Simulation summary

cubic CeO₂, rhodium at the cerium position (Rh_Ce) by DD-RSH-CAM → distance from the Rh atom to its nearest neighbour, O (charge +7) 1.85 Å, displacement of the Rh atom from the lattice site (charge +7) 0.62 Å, distance from the Rh atom to its nearest neighbour, O (charge +6) 1.86 Å, displacement of the Rh atom from the lattice site (charge +6) 0.56 Å, distance from the Rh atom to its nearest neighbour, O (charge +5) 1.92 Å, displacement of the Rh atom from the lattice site (charge +5) 0.48 Å
cubic O₃SrTi, rhodium at the titanium position (Rh_Ti) by r2SCAN meta-GGA → distance from the Rh atom to its nearest neighbour, O (charge +1) 1.93 Å, displacement of the Rh atom from the lattice site (charge +1) 0.00 Å, distance from the Rh atom to its nearest neighbour, O (charge 0) 1.96 Å, displacement of the Rh atom from the lattice site (charge 0) 0.00 Å, distance from the Rh atom to its nearest neighbour, O (charge -1) 2.01 Å, displacement of the Rh atom from the lattice site (charge -1) 0.00 Å